When ScNbO4 (space group C2/c) is calculated with SevenNet-0 (machine-learned potential), the lowest optical phonon at the zone centre (negative if imaginary) is 98.04 cm⁻¹.
When triclinic Sc$_4$La$_3$BiO$_{12}$ (scandium lanthanum bismuth oxide) (space group P1, No. 1) ((001)-plane biaxial strain: -2%) is calculated with HSE06, the calculated smallest direct gap is 4.648 eV.
When InAg2Sb (space group R-3m) is calculated with PET-OMat-S (machine-learned potential) (remark: doubtful: it relaxed to a cell whose proportions differ from the given one's by over 8%), the energy of formation is 0.08 eV/atom.
When orthorhombic Ra$_2$SrS$_3$ (radium strontium sulfide) (space group Immm, No. 71) is calculated with PET-MAD-S 1.6 (machine-learned potential), the bulk modulus is 45 GPa.
We ran r2SCAN on tetragonal Mo-Ru compound MoRu$_3$ (space group I4/mmm, No. 139) and found that its resistivity times mean free path, ρλ (in the basal plane) is 6.080 10⁻¹⁶ Ω m² and its resistivity times mean free path, ρλ (along c) is 5.632 10⁻¹⁶ Ω m².
When hexagonal LiCuS (lithium copper sulfide) (space group P$\bar{6}$m2, No. 187) is calculated with revTPSS, the energy of formation is -0.58 eV/atom.
When Sc2SbBi (space group P63/mmc) (at 1 GPa) is calculated with r2SCAN, the lowest optical phonon at the zone centre (negative if imaginary) is 59.01 cm⁻¹.
When cubic Ti-Ag-Cu compound TiAgCu$_4$ (space group F$\bar{4}$3m, No. 216) (under +3% shear between [001] and [110]) is calculated with HSE06, the calculated band gap is 0.00 eV.
We ran DD-RSH-CAM on trigonal ZrSnPtS$_6$ (zirconium tin platinum sulfide) (space group P3m1, No. 156) and found that its calculated smallest direct gap is 2.050 eV.
We ran PET-OMat-S (machine-learned potential) on monoclinic Lu-Hf-Pd compound Lu$_3$HfPd$_4$ (space group Cm, No. 8) (under uniaxial strain of -0.8% in the [001] direction) and found that its volume is 20.4 Å³/atom.
We ran r2SCAN on orthorhombic ordered Hf$_{0.5}$Ti$_{1.5}$Zr$_2$N (space group Fmmm, No. 69) and found that its mean distance from Ti to its 2 nearest neighbours is 2.098 Å.
When monoclinic Au$_2$ZnSnSeTe$_3$ (space group Cm, No. 8) is calculated with PBEsol, the elastic Debye temperature is 153.4 K.